Computed values

Formula & System & Theory & Remark & Result \\
\hline
neutral Ne atom interacting with a neutral Hf atom in vacuum & unrestricted formalism, lowest electronic state obtained & scalar-relativistic ωB97M-V & unlike r2SCAN's & twice the total spin projection (2S_z) at 1.5 Å 2; twice the total spin projection (2S_z) at 1.6 Å 2 \\
neutral Br atom interacting with a neutral In atom in vacuum & unrestricted formalism, lowest electronic state obtained & scalar-relativistic CCSD(T) & unlike r2SCAN's & twice the total spin projection (2S_z) at 0.6 Å 0.00 \\
neutral Ru atom interacting with a neutral Cs atom in vacuum & unrestricted formalism, lowest electronic state obtained & scalar-relativistic r2SCAN & - & twice the total spin projection (2S_z) at 1.4 Å 1; twice the total spin projection (2S_z) at 1.5 Å 1; twice the total spin projection (2S_z) at 1.6 Å 1; twice the total spin projection (2S_z) at 1.8 Å 1; twice the total spin projection (2S_z) at 2 Å 1; twice the total spin projection (2S_z) at 2.2 Å 1 \\
neutral Cu atom interacting with a neutral Ir atom in vacuum & unrestricted formalism, lowest electronic state obtained & scalar-relativistic ωB97M-V & unlike r2SCAN's & twice the total spin projection (2S_z) at 1.6 Å 0.00 \\
neutral Ba atom interacting with a neutral Hf atom in vacuum & unrestricted formalism, lowest electronic state obtained & scalar-relativistic r2SCAN & - & twice the total spin projection (2S_z) at 1.8 Å 4; twice the total spin projection (2S_z) at 2 Å 4; twice the total spin projection (2S_z) at 2.2 Å 4; twice the total spin projection (2S_z) at 2.4 Å 4; twice the total spin projection (2S_z) at 2.6 Å 4 \\
isolated system of two neutral titanium atoms & unrestricted formalism, lowest electronic state obtained & scalar-relativistic r2SCAN & - & twice the total spin projection (2S_z) at 0.5 Å 0.00; twice the total spin projection (2S_z) at 0.6 Å 0.00; twice the total spin projection (2S_z) at 0.7 Å 0.00; twice the total spin projection (2S_z) at 0.8 Å 0.00; twice the total spin projection (2S_z) at 0.9 Å 2; twice the total spin projection (2S_z) at 1.6 Å 2 \\
neutral Zr atom interacting with a neutral Nb atom in vacuum & unrestricted formalism, lowest electronic state obtained & scalar-relativistic r2SCAN & - & twice the total spin projection (2S_z) at 0.3 Å 1; twice the total spin projection (2S_z) at 0.4 Å 1; twice the total spin projection (2S_z) at 0.45 Å 1; twice the total spin projection (2S_z) at 0.5 Å 1; twice the total spin projection (2S_z) at 0.6 Å 1; twice the total spin projection (2S_z) at 0.7 Å 1 \\
an isolated pair of neutral Nb and Au atoms & lowest electronic state found, spin-unrestricted & scalar-relativistic r2SCAN & - & twice the total spin projection (2S_z) at 0.35 Å 2; twice the total spin projection (2S_z) at 0.4 Å 2; twice the total spin projection (2S_z) at 0.45 Å 2; twice the total spin projection (2S_z) at 0.5 Å 4; twice the total spin projection (2S_z) at 0.6 Å 4; twice the total spin projection (2S_z) at 0.7 Å 4 \\
neutral P atom interacting with a neutral Co atom in vacuum & unrestricted formalism, lowest electronic state obtained & scalar-relativistic CCSD(T) & less sure, as one determinant describes the pair poorly; unlike r2SCAN's & twice the total spin projection (2S_z) at 1.8 Å 2 \\
neutral Ru atom interacting with a neutral Hg atom in vacuum & unrestricted formalism, lowest electronic state obtained & scalar-relativistic r2SCAN & - & twice the total spin projection (2S_z) at 1.6 Å 2; twice the total spin projection (2S_z) at 1.8 Å 2; twice the total spin projection (2S_z) at 2 Å 2; twice the total spin projection (2S_z) at 2.2 Å 4; twice the total spin projection (2S_z) at 2.4 Å 4; twice the total spin projection (2S_z) at 2.6 Å 4 \\
an isolated pair of neutral Cu and Lu atoms & lowest electronic state found, spin-unrestricted & scalar-relativistic r2SCAN & - & twice the total spin projection (2S_z) at 0.35 Å 4; twice the total spin projection (2S_z) at 0.4 Å 4; twice the total spin projection (2S_z) at 0.45 Å 4; twice the total spin projection (2S_z) at 0.5 Å 4; twice the total spin projection (2S_z) at 0.6 Å 4; twice the total spin projection (2S_z) at 0.7 Å 4 \\
neutral Pd atom interacting with a neutral Sb atom in vacuum & unrestricted formalism, lowest electronic state obtained & scalar-relativistic LDA & unlike r2SCAN's & twice the total spin projection (2S_z) at 2.4 Å 1 \\
neutral S atom interacting with a neutral Te atom in vacuum & unrestricted formalism, lowest electronic state obtained & scalar-relativistic Hartree-Fock & the basis may hold a barely bound electron too tightly; unlike r2SCAN's & twice the total spin projection (2S_z) at 0.4 Å 2 \\
an isolated pair of neutral Li and Xe atoms & lowest electronic state found, spin-unrestricted & scalar-relativistic r2SCAN & - & twice the total spin projection (2S_z) at 0.35 Å 1; twice the total spin projection (2S_z) at 0.4 Å 1; twice the total spin projection (2S_z) at 0.45 Å 1; twice the total spin projection (2S_z) at 0.5 Å 1; twice the total spin projection (2S_z) at 0.6 Å 1; twice the total spin projection (2S_z) at 0.7 Å 1 \\
neutral Cd atom interacting with a neutral Hg atom in vacuum & unrestricted formalism, lowest electronic state obtained & scalar-relativistic LDA & unlike r2SCAN's & twice the total spin projection (2S_z) at 1.5 Å 0.00 \\
neutral H atom interacting with a neutral Cr atom in vacuum & unrestricted formalism, lowest electronic state obtained & scalar-relativistic ωB97M-V & unlike r2SCAN's & twice the total spin projection (2S_z) at 0.5 Å 3; twice the total spin projection (2S_z) at 0.6 Å 3; twice the total spin projection (2S_z) at 0.7 Å 3 \\
neutral Br atom interacting with a neutral Tc atom in vacuum & unrestricted formalism, lowest electronic state obtained & scalar-relativistic MP2 & unlike r2SCAN's & twice the total spin projection (2S_z) at 1.5 Å 0.00 \\
neutral Br atom interacting with a neutral Os atom in vacuum & unrestricted formalism, lowest electronic state obtained & scalar-relativistic MP2 & unlike r2SCAN's & twice the total spin projection (2S_z) at 1.5 Å 1 \\
an isolated pair of neutral Mg and Nb atoms & lowest electronic state found, spin-unrestricted & scalar-relativistic MP2 & unlike r2SCAN's & twice the total spin projection (2S_z) at 1.4 Å 1; twice the total spin projection (2S_z) at 1.6 Å 1 \\
an isolated pair of neutral F and Rh atoms & lowest electronic state found, spin-unrestricted & scalar-relativistic r2SCAN & - & twice the total spin projection (2S_z) at 0.5 Å 2; twice the total spin projection (2S_z) at 0.6 Å 2; twice the total spin projection (2S_z) at 0.7 Å 2; twice the total spin projection (2S_z) at 0.8 Å 2; twice the total spin projection (2S_z) at 0.9 Å 2; twice the total spin projection (2S_z) at 1 Å 2 \\
neutral Ga atom interacting with a neutral Pd atom in vacuum & unrestricted formalism, lowest electronic state obtained & scalar-relativistic ωB97M-V & unlike r2SCAN's & twice the total spin projection (2S_z) at 1 Å 1 \\
neutral Co atom interacting with a neutral Ba atom in vacuum & unrestricted formalism, lowest electronic state obtained & scalar-relativistic r2SCAN & - & twice the total spin projection (2S_z) at 0.3 Å 3; twice the total spin projection (2S_z) at 0.35 Å 1; twice the total spin projection (2S_z) at 0.4 Å 1; twice the total spin projection (2S_z) at 0.5 Å 3; twice the total spin projection (2S_z) at 0.6 Å 1; twice the total spin projection (2S_z) at 0.7 Å 1 \\
an isolated pair of neutral Sc and Br atoms & lowest electronic state found, spin-unrestricted & scalar-relativistic Hartree-Fock & unlike r2SCAN's & twice the total spin projection (2S_z) at 0.9 Å 2; twice the total spin projection (2S_z) at 1.3 Å 0.00 \\
neutral Li atom interacting with a neutral Au atom in vacuum & unrestricted formalism, lowest electronic state obtained & scalar-relativistic CCSD(T) & unlike r2SCAN's & twice the total spin projection (2S_z) at 0.3 Å 0.00 \\
neutral Be atom interacting with a neutral Si atom in vacuum & unrestricted formalism, lowest electronic state obtained & scalar-relativistic r2SCAN & - & twice the total spin projection (2S_z) at 0.6 Å 0.00; twice the total spin projection (2S_z) at 0.7 Å 0.00; twice the total spin projection (2S_z) at 0.8 Å 0.00; twice the total spin projection (2S_z) at 0.9 Å 0.00; twice the total spin projection (2S_z) at 1 Å 0.00; twice the total spin projection (2S_z) at 1.1 Å 0.00 \\
neutral In atom interacting with a neutral Xe atom in vacuum & unrestricted formalism, lowest electronic state obtained & scalar-relativistic r2SCAN & - & twice the total spin projection (2S_z) at 1.5 Å 1; twice the total spin projection (2S_z) at 1.6 Å 1; twice the total spin projection (2S_z) at 1.8 Å 1; twice the total spin projection (2S_z) at 2 Å 1; twice the total spin projection (2S_z) at 2.2 Å 1; twice the total spin projection (2S_z) at 2.4 Å 1 \\
neutral Ar atom interacting with a neutral Os atom in vacuum & unrestricted formalism, lowest electronic state obtained & scalar-relativistic r2SCAN & - & twice the total spin projection (2S_z) at 0.7 Å 0.00; twice the total spin projection (2S_z) at 0.8 Å 0.00; twice the total spin projection (2S_z) at 0.9 Å 2; twice the total spin projection (2S_z) at 1 Å 2; twice the total spin projection (2S_z) at 1.1 Å 2; twice the total spin projection (2S_z) at 1.2 Å 2 \\
an isolated pair of neutral Mg and Cd atoms & lowest electronic state found, spin-unrestricted & scalar-relativistic r2SCAN & - & twice the total spin projection (2S_z) at 2 Å 0.00; twice the total spin projection (2S_z) at 2.2 Å 0.00; twice the total spin projection (2S_z) at 2.4 Å 0.00; twice the total spin projection (2S_z) at 2.6 Å 0.00; twice the total spin projection (2S_z) at 2.8 Å 0.00; twice the total spin projection (2S_z) at 3 Å 0.00 \\
neutral H atom interacting with a neutral Sc atom in vacuum & unrestricted formalism, lowest electronic state obtained & scalar-relativistic ωB97M-V & unlike r2SCAN's & twice the total spin projection (2S_z) at 0.05 Å 2; twice the total spin projection (2S_z) at 0.07 Å 2; twice the total spin projection (2S_z) at 0.1 Å 2; twice the total spin projection (2S_z) at 0.125 Å 2; twice the total spin projection (2S_z) at 0.2 Å 0.00; twice the total spin projection (2S_z) at 0.25 Å 0.00 \\
neutral Be atom interacting with a neutral Cr atom in vacuum & unrestricted formalism, lowest electronic state obtained & scalar-relativistic MP2 & unlike r2SCAN's & twice the total spin projection (2S_z) at 1.2 Å 0.00; twice the total spin projection (2S_z) at 1.6 Å 6 \\
neutral Xe atom interacting with a neutral Os atom in vacuum & unrestricted formalism, lowest electronic state obtained & scalar-relativistic ωB97M-V & unlike r2SCAN's & twice the total spin projection (2S_z) at 1.2 Å 0.00; twice the total spin projection (2S_z) at 2.2 Å 2; twice the total spin projection (2S_z) at 2.4 Å 2 \\
an isolated pair of neutral Y and Zr atoms & lowest electronic state found, spin-unrestricted & scalar-relativistic r2SCAN & - & twice the total spin projection (2S_z) at 0.3 Å 1; twice the total spin projection (2S_z) at 0.35 Å 1; twice the total spin projection (2S_z) at 0.4 Å 1; twice the total spin projection (2S_z) at 0.45 Å 1; twice the total spin projection (2S_z) at 0.5 Å 1; twice the total spin projection (2S_z) at 0.6 Å 1 \\